Calculated properties

At the LDA level, Al₂PtNi in P4/mmm (remark: doubtful: the cell and its end members may not have kept one structure) shows an energy of mixing ΔE_mix (reference states: NiAl and PtAl, both in space group Pm3̄m) of 18.42 meV/atom.